Task: estimate the r2SCAN+rVV10 result for Ba4SnTe5 [I4/mmm, No. 139].
Answer: shortest Sn–Te bond length 3.29 angstrom and shortest Ba–Te bond length 3.37 angstrom

Q: What does r2SCAN+rVV10 give for RbUBr6 [R-3, No. 148]?
A: The shortest U–Br bond length is 2.68 angstrom and the shortest Rb–Br bond length is 3.74 angstrom.